FePt4Ni2Pd [Pm]
functional: DFT-r2SCAN
density: 15.75 g/cm³
mean distance to the nearest neighbour: 2.628 Å
lattice constant a: 4.644 Å
lattice constant b: 2.733 Å
lattice constant c: 8.984 Å
β of the conventional cell: 101.5 °

Ni₂SrBa₃P₂O₁₂ [P4̄m2]
functional: DFT-r2SCAN
density: 6.129 g/cm³
mean distance to the nearest neighbour: 1.950 Å
lattice constant a: 5.371 Å
lattice constant c: 8.181 Å
mean distance from the P site to its 6 nearest neighbours: 1.734 Å

In2HfC [P63/mmc]
functional: DFT-r2SCAN
density: 9.443 g/cm³
mean distance to the nearest neighbour: 2.566 Å
lattice constant a: 3.279 Å
lattice constant c: 15.87 Å
mean distance from the Hf site to its 12 nearest neighbours: 3.231 Å

niobium zirconium nitride (NbZrN₂) [P6̄m2]
functional: DFT-r2SCAN
density: 7.797 g/cm³
mean distance to the nearest neighbour: 2.232 Å
lattice constant a: 3.060 Å
lattice constant c: 5.573 Å
mean distance from the Nb site to its 6 nearest neighbours: 2.214 Å